Simulation summary

Calculations on the reaction Br* + H* → HBr(g) (recombinative desorption) at facing atoms of two dimer rows (Si-Br and Ge-H) on otherwise clean Si(001)-2×1 (2.36 nm² cell) with r2SCAN+rVV10 (remark: a state with two lone dangling bonds may have a lower, spin-polarized form; its k-points omit Γ, so the gap may be too wide) yield a highest occupied level of the slab (after the step, with any gaseous product gone, relative to vacuum) of -5.34 eV and a lowest unoccupied level of the slab (after the step, with any gaseous product gone, relative to vacuum) of -4.75 eV.

Calculations on the etch step (*N)HfF3 + HF(g) + H2O(g) → *NH + HfF4(g) + H2O(g) (HF breaking the last Hf-N back bond, with H2O as the proton's relay; once the site has reacted with 2 HF; Hf in place of the reacting Si atom; the site also has a dative bond to *NH2) on (0001)-oriented β-Si3N4 covered by NH2 and NH species at respective areal densities of 6.0 and 6.0 per nm² (periodic slab with a lateral area of 1.50 nm²) with r2SCAN+rVV10 yield a highest occupied level of the slab (before the step, relative to vacuum) of -5.10 eV, a lowest unoccupied level of the slab (before the step, relative to vacuum) of -0.98 eV, a highest occupied level of the slab (after the step, with any gaseous product gone, relative to vacuum) of -4.27 eV and a lowest unoccupied level of the slab (after the step, with any gaseous product gone, relative to vacuum) of -0.56 eV.

With r2SCAN+rVV10, we obtain for the reaction O-Si(SiCl3)Cl2* + NH3 → O-SiCl2(NH2)* + SiHCl3 (co-reactant's ligand exchange; following O-H* + Si2Cl6 → O-Si(SiCl3)Cl2* + HCl; the grafted Si is bonded to one O of the surface; SiCl3 = trichlorosilyl) on α-cristobalite SiO2(101) with a single-silanol surface concentration of 4.9 × 10¹⁴ cm⁻² (periodic cell with a 1.63 nm² cross section) a highest occupied level of the slab (after the step, with any gaseous product gone, relative to vacuum) of -6.99 eV, a lowest unoccupied level of the slab (after the step, with any gaseous product gone, relative to vacuum) of -1.55 eV and a change in the cell's outward dipole (after the step, with any gaseous product gone, from the surface before the step) of 0.14 e Å.

With r2SCAN+rVV10, we obtain for the reaction O-H* + O-Ta(NtBu)(NEt2)2* → (O)2Ta(NtBu)(NEt2)* + HNEt2 (later ligand exchange; following O-H* + Ta(NtBu)(NEt2)3 → O-Ta(NtBu)(NEt2)2* + HNEt2; the grafted Ta is bonded to one O and two OH of the surface) on hydroxylated α-Al2O3(0001), with 15.3 bridging OH per nm² (1.37 nm² cell) a highest occupied level of the slab (after the step, with any gaseous product gone, relative to vacuum) of -4.98 eV, a lowest unoccupied level of the slab (after the step, with any gaseous product gone, relative to vacuum) of -1.32 eV and a change in the cell's outward dipole (after the step, with any gaseous product gone, from the surface before the step) of -0.20 e Å.

With r2SCAN+rVV10, we obtain for the reaction Zr(NEtMe)4 → Zr(NEtMe)3* + NEtMe* (dissociative adsorption) on bare Si(100)-p(2×2) with buckled dimers (periodic cell with a 1.18 nm² cross section) (remark: its k-points omit Γ, so the gap may be too wide) a highest occupied level of the slab (before the step, relative to vacuum) of -5.35 eV and a lowest unoccupied level of the slab (before the step, relative to vacuum) of -4.91 eV.